First-principles data

[HSE] normal Si-Si bond with added nitrogen near the Si(001)/SiO2 interface in model 3, located in Si, interface 1 at a distance of 1.6 Å (remark: one site in one model; shallow levels aren't counted; the defect moves or rebonds away from this site; its rebonding leaves an atom further out short of a bond): stable defect charge at E_F − E_V = 0, with E_V that of Si = 1 e, thermodynamically stable charge state for E_F at the Si CBM = -1 e
[HSE] interstitial H near the interfaces of the Hf0.5Zr0.5O2/SiO2 stack on Si(001), 0.7 Å into the amorphous SiO2 from interface 2, the first interface of SiO2 with Hf0.5Zr0.5O2, bonded to 1 O at charge +1, bonded to 1 Hf + 1 Zr at charge -1 (remark: one site in one model; shallow levels aren't counted; its depth differs with its charge): stable defect charge at E_F − E_V = 0, with E_V that of Si = 1 e, thermodynamically stable charge state for E_F at the Si CBM = -1 e
[r²SCAN] W_Si in the vicinity of the Si4O5N2/Si(001) interface, mixed N/O coordination (1 N, 3 O), 1.4 Å inside a-Si4O5N2 from interface 2 (remark: one site in one model; shallow levels aren't counted; includes a wider rearrangement of the stack; its rebonding leaves an atom further out short of a bond): stable defect charge at E_F − E_V = 0, with E_V that of Si = 1 e, thermodynamically stable charge state for E_F at the Si CBM = -1 e